Simulation summary

| formula | space group | system | theory | remark | electron affinity [eV] |
|---|---|---|---|---|---|
| monoclinic Sb2S3 | No. 12 | two-dimensional crystal, 1 layer thick | SCAN | - | 4.8 |
| orthorhombic TiSiO4 | No. 65 | (0 1 0) surface plane, 9.5 Å thin film | HSEsol | - | 6.5 |
| ilmenite-type ZnTiO3 | No. 148 | (11-20) surface plane, 7.6 Å thin film | PBEsol | - | 4.0 |
| InGaSe2 | - | two-dimensional crystal | PBEsol | doubtful | 4.4 |